DFT results

## Li4OBr2 (I4/mmm)
DFT-r2SCAN results
bulk modulus: 34 GPa

## In$_{3}$ZnPd$_{4}$ (P4/mmm)
DFT-r2SCAN results
bulk modulus: 139 GPa

## PtV$_{2}$C (P6$_{3}$/mmc)
DFT-r2SCAN results
bulk modulus: 259 GPa

## Hf$_{3}$Ca$_{2}$O$_{8}$ (C2/m)
DFT-r2SCAN results
bulk modulus: 126 GPa

## Zn3Te2Se (Cc)
DFT-r2SCAN results
bulk modulus: 54 GPa

## InScY$_{2}$ (P2$_{1}$/m)
DFT-r2SCAN results
bulk modulus: 54 GPa

## Ta$_{4}$CN$_{3}$ (Pm$\bar{3}$m)
DFT-r2SCAN results
bulk modulus: 351 GPa

## InCa$_{2}$N (Cmcm)
DFT-r2SCAN results
bulk modulus: 48 GPa

## In$_{2}$HgSe$_{3}$ (C2/m)
r²SCAN+rVV10 results
bulk modulus: 18 GPa

## SiO2 (I-42d)
r²SCAN+rVV10 results
bulk modulus: 27 GPa
expt.: SiO2 (amorphous, fused silica): bulk modulus = 38 GPa

## Y$_{2}$Si$_{2}$O$_{7}$ (P2$_{1}$/m)
r²SCAN+rVV10 results
bulk modulus: 118 GPa
expt.: Y2Si2O7 (γ, P21/c): bulk modulus = 112 GPa (ceramic)

## In$_{3}$ZnZr$_{2}$ (I4$_{1}$md)
DFT-r2SCAN results
bulk modulus: 96 GPa

## MoSn$_{3}$Ti$_{16}$O$_{40}$ (P1)
DFT-r2SCAN results
bulk modulus: 198 GPa

## TiZrAs$_{2}$ (P6$_{3}$mc)
DFT-r2SCAN results
bulk modulus: 126 GPa

## HgMgLi$_{4}$ (P2$_{1}$/m)
DFT-r2SCAN results
bulk modulus: 25 GPa

## CuTaO3 (C2/m)
DFT-PBEsol results
bulk modulus: 53 GPa

## CaLaGa (P63/mmc)
DFT-r2SCAN results
bulk modulus: 42 GPa

## Ir$_{2}$MoTi$_{3}$ (Cmmm)
DFT-r2SCAN results
bulk modulus: 228 GPa

## CuC$_{3}$N$_{7}$H$_{2}$ (P2$_{1}$/c)
r²SCAN+rVV10 results
bulk modulus: 37 GPa

## Ca2TiPt7P3 (I-4m2)
DFT-r2SCAN results
bulk modulus: 166 GPa

## AlAu$_{4}$ (P2$_{1}$3)
DFT-r2SCAN results
bulk modulus: 143 GPa

## Ba3Ta2O7 (I4/mmm)
DFT-r2SCAN results
bulk modulus: 148 GPa

## SrMg2Bi2 (P-3m1)
DFT-r2SCAN results
bulk modulus: 37 GPa

## W2C (P-31m)
DFT-PBEsol results
bulk modulus: 359 GPa

## W31Ru (Fm-3m)
DFT-r2SCAN results
bulk modulus: 317 GPa

## Rb$_{2}$SHBr (P2$_{1}$/m)
r²SCAN+rVV10 results
bulk modulus: 15 GPa

## AlAgTeS (Cc)
r²SCAN+rVV10 results
bulk modulus: 59 GPa

## InV$_{7}$ (I4/mmm)
DFT-PBEsol results
bulk modulus: 178 GPa

## Ni$_{2}$Mg$_{5}$La (Immm)
DFT-r2SCAN results
bulk modulus: 54 GPa

## ZrBaO$_{3}$ (I4/mcm)
DFT-r2SCAN results
bulk modulus: 158 GPa

## PtNi$_{7}$Si$_{8}$ (P$\bar{1}$)
DFT-r2SCAN results
bulk modulus: 182 GPa

## AuBiO$_{2}$ (R$\bar{3}$m)
DFT-r2SCAN results
bulk modulus: 108 GPa